ZnFeOF3 [P21/m], (10-1) surface / r²SCAN+U / surface energy σ 0.46 J m-2
Na2ZnSn4Ge [Cc] / DFT (r2SCAN) / shear modulus μ 26 GPa / modulus of elasticity 64 GPa